Computed values

zinc blende AlN co-doped with 12.5% Zn and 12.5% Sn on the cation sites, σ = 0, single SQS configuration, Al<sub>36</sub>Zn<sub>6</sub>Sn<sub>6</sub>N<sub>48</sub> by LDA (remark: not checked against measurements) → unit-cell dimension a 4.432 Å
zinc blende GaN with Mg on 25% of the cation sites and W on 8.33% of the cation sites, stress-free, one quasi-random Ga32Mg12W4N48 cell by LDA (remark: not checked against measurements) → unit-cell dimension a 4.533 Å
layered hexagonal (held flat) AlN with Mg on 12.5% of the cation sites and Hf on 12.5% of the cation sites, with the dopants confined to every second basal plane, Al<sub>36</sub>Mg<sub>6</sub>Hf<sub>6</sub>N<sub>48</sub> supercell, zero stress by r²SCAN (remark: not checked against measurements) → unit-cell dimension a 3.389 Å, lattice parameter c 4.257 Å
Zn-doped CaTiO<sub>3</sub> perovskite (1 Zn replacing Ca per 8 f.u.), stress-free cell, Pm, pseudocubic setting with a ≤ b ≤ c by PBEsol (remark: not checked against measurements) → length of lattice vector a 3.782 Å, unit-cell edge length b 3.790 Å, c 3.841 Å, cell volume divided by the number of formula units 55.03 Å3
zinc blende AlN co-doped with 2.08% Li and 4.17% Ti on the cation sites, σ = 0, single SQS configuration, Al<sub>45</sub>Ti<sub>2</sub>LiN<sub>48</sub> by LDA (remark: not checked against measurements) → unit-cell dimension a 4.354 Å
rutile-phase TiO<sub>2</sub> doped substitutionally with 1 Bi in place of Ti and interstitially with 1 H per 16 formula units, minimum-energy configuration among those examined, no residual stress, sp. gr. P1, rutile parent-cell axes (a ≤ b) by LDA (remark: not checked against measurements; the rutile cell can't hold a distortion that may lower it) → length of lattice vector a 4.546 Å, unit-cell edge length b 4.648 Å, c 2.966 Å, cell volume divided by the number of formula units 31.33 Å3, maximum absolute deviation of the lattice angles α, β, γ from 90° 0.8 deg
zinc blende AlN co-doped with 4.17% Mg and 4.17% Ge on the cation sites, σ = 0, single SQS configuration, Al<sub>44</sub>Mg<sub>2</sub>Ge<sub>2</sub>N<sub>48</sub> by PBEsol (remark: not checked against measurements) → unit-cell dimension a 4.392 Å
rock salt ZnO with Li on 8.33% of the cation sites and B on 8.33% of the cation sites, stress-free, one quasi-random Zn40Li4B4O48 cell by r2SCAN+rVV10 (remark: not checked against measurements) → unit-cell dimension a 4.250 Å
rocksalt-structured AlN with 8.33% of its cation sites taken by In and 8.33% by Y, σ = 0, single SQS configuration, Al<sub>40</sub>In<sub>4</sub>Y<sub>4</sub>N<sub>48</sub> by r²SCAN (remark: not checked against measurements) → unit-cell dimension a 4.199 Å
Al<sub>0.75</sub>Sc<sub>0.25</sub>N:Zr with compensating cation vacancies, layered hexagonal with the layers fixed flat, cation-site fractions 6.25% Zr and 2.08% vacant, -2% biaxial strain relative to the wurtzite phase's (0001) plane, one Al<sub>32</sub>Sc<sub>12</sub>Zr<sub>3</sub>N<sub>48</sub> SQS cell by PBEsol (remark: not checked against measurements) → unit-cell dimension a 3.218 Å, lattice parameter c 4.585 Å
zinc blende AlN with Mg on 25% of the cation sites and V on 12.5% of the cation sites, stress-free, one quasi-random Al30Mg12V6N48 cell by r2SCAN+rVV10 (remark: not checked against measurements) → unit-cell dimension a 4.456 Å
zinc blende ZnS with Mg on 25% of the cation sites, stress-free, one quasi-random Zn36Mg12S48 cell by r²SCAN (remark: not checked against measurements) → unit-cell dimension a 5.458 Å
anatase TiO<sub>2</sub> co-doped with 1 In substituting for Ti and 1 interstitial Li per 16 formula units, minimum-energy arrangement among those tried, cell and ions relaxed to zero stress, Pmm2, a ≤ b along the undistorted anatase axes by LDA (remark: not checked against measurements; functionals give different space groups) → length of lattice vector a 3.764 Å, unit-cell edge length b 3.781 Å, c 9.518 Å, cell volume divided by the number of formula units 33.87 Å3
layered hexagonal (held flat) ZnS with Mg on 50% of the cation sites, stress-free, one quasi-random Zn24Mg24S48 cell by r²SCAN (remark: not checked against measurements) → unit-cell dimension a 4.123 Å, lattice parameter c 5.526 Å
Be [P6<sub>3</sub>/mmc, #194] by PBEsol → length of lattice vector a 2.258 Å, c 3.560 Å
GaN in the flat-layer P6_3/mmc-type hexagonal structure (planarity imposed), with Mg on 6.25% and W on 2.08% of cation sites, σ = 0, single SQS configuration, Ga<sub>44</sub>Mg<sub>3</sub>WN<sub>48</sub> by PBEsol (remark: not checked against measurements) → unit-cell dimension a 3.328 Å, lattice parameter c 4.687 Å